Computed values

reaction PH2(OH)(g) → PH(OH)(g) + H(g); r²SCAN-D4//ωB97X-D3(BJ) (remark: not checked against measurements); bond dissociation energy D_0: 3.10 eV
reaction AlCl3(NH3)(g) → AlCl2(NH3)(g) + Cl(g); ωB97M-V//ωB97X-D3(BJ) (remark: not checked against measurements); bond dissociation energy D_0: 5.45 eV